{"formula": "NaCuO", "sg": "I4/mmm", "xc": "HSE06", "computed VBM–CBM gap [eV]": 2.7}
{"formula": "Sr2CaWO6", "sg": "Pmmn", "xc": "HSE06", "HSE06 Fermi surface complexity factor for electrons": 4.3, "effective mass m* of electrons along the axis of smallest mass from the HSE06 hybrid functional [m_e]": 1.02, "HSE06 electron effective mass along the heaviest direction [m_e]": 1.39, "HSE06 minimum direct CB1–CB2 splitting near the CBM [eV]": 0.00, "assured Nv*K* for electrons (HSE06)": 2.5, "assured HSE06 electron DOS effective mass [m_e]": 2.14}
{"formula": "orthorhombic CaVO3", "sg": "Pnma", "xc": "PBEsol", "E_form [eV atom⁻¹]": -2.8}
{"formula": "HoSBr", "sg": "Pmmn", "xc": "optB86b-vdW", "E_form [eV atom⁻¹]": -2.1}